First-principles data

Q: What does DFT-r2SCAN give for Sr5Ca4Mg [P4/mmm, #123]?
A: The bulk modulus is 15.2 GPa.

Task: estimate the r²SCAN+rVV10 result for La3GeSb [Cmcm].
Answer: bulk modulus 45.4 GPa